## clean Ru(0001) surface, inhibitor layer of FC6H4NH2 (bound by FC6H4NH2 → C6H5NF* + ½ H2), in-plane cell area 1.57 nm², areal density of 0.6 molecules/nm²
r2SCAN+rVV10 results
work function: 4.66 eV

## molybdenum in Im-3m, free-standing 2.9 nm thick (110) film, 13 ML thick
r²SCAN results
remark: this method missed its lab check on elements' work functions
work function: 4.59 eV